Calculated properties

When Al2Ti2O7 in C2/m is calculated with DFT-LDA, the hole mass (harmonic mean over directions) is 1.434 m_e.

When Co2Ag3Al2 in C2/m (-2.4% biaxial strain in the (001) plane) is calculated with DFT (r2SCAN), the lattice constant a is 8.754 Å, the lattice constant b is 2.780 Å, the lattice constant c is 8.143 Å, the density is 8.313 g/cm³, the mean distance to the nearest neighbour is 2.517 Å and the shortest distance from Ag to its first shell of neighbours is 2.644 Å.

We ran DFT (PBEsol) on Cr1 O6 Sn2 in P4_2/mnm, No. 136 and found that its net magnetic moment is 0.2 μB per atom.

We ran DFT (PBEsol) on Al1 Co2 Zr1 in Fm-3m, No. 225 and found that its volume is 13 Å³ per atom.

We ran HSE06+D3 on Ga8 Se3 Te5 in Pm, No. 6 (Pm-ordered, unlike-pair fraction 36%) and found that its theoretical smallest direct gap is 1.208 eV.

We ran PET-OMat-S (machine-learned potential) on MgCu3S2TeSe in Pm and found that its shear modulus (Hill average) is 10.07 GPa, its Young's modulus (Hill average) is 28.64 GPa, its Poisson's ratio (Hill average) is 0.422, its longitudinal speed of sound in a polycrystal is 3.996 km/s, its transverse speed of sound in a polycrystal is 1.465 km/s and its elastic Debye temperature is 178.1 K.

We ran DFT (r2SCAN) on Hf3 Pt4 in I4/mmm, No. 139 and found that its density is 17.30 g/cm³, its mean distance to the nearest neighbour is 2.727 Å, its lattice constant a is 3.501 Å, its lattice constant c is 20.62 Å and its mean distance from the Hf site to its first shell of neighbours is 3.052 Å.

We ran DFT (PBEsol) on Cu1 Ga1 O6 Ti2 in R3, No. 146 and found that its volume is 10 Å³ per atom.

We ran SOGGA11-X on Ba1 O6 Pb2 Zr1 in P4mm, No. 99 and found that its theoretical smallest direct gap is 4.544 eV.

When Hf2CoIn in P4/mmm (spins alternating (110) planes) is calculated with DFT (PBEsol), the net magnetic moment is 0.0 μB per atom.

We ran rSCAN on Bi2 Ca1 O6 Sn1 in P-6m2, No. 187 and found that its theoretical smallest direct gap is 1.434 eV.

When Bi1 Lu2 O2 in I4/mmm, No. 139 (under 8 GPa pressure) is calculated with hybrid DFT (HSE06), the theoretical band gap is 0.0 eV. In experiments on Bi1 Lu2 O2 (ThCr2Si2 type, I4/mmm) at ambient pressure, the band gap is 0 eV (a metal, no gap).

We ran DFT (PBEsol) on Hg6 S2 Se1 Te3 in C2/m, No. 12 and found that its formation energy is -0.1 eV per atom.

When Co5 Mo1 Ti6 in Immm, No. 71 is calculated with EAM (force field), the volume is 15 Å³ per atom.

When Sr3GeO in Pnma (+1.5% biaxial strain in the (001) plane) is calculated with DFT (PBEsol), the hole mass (harmonic mean over directions) is 0.170 m_e, the energy relative to the unstrained cell is 3.002 meV/atom and the mean in-plane stress, positive in tension is 1.301 GPa.

When Cd3 Cr1 in Pm-3m, No. 221 is calculated with DFT (r2SCAN) (remark: not the ground state), the formation energy is 0.1 eV per atom.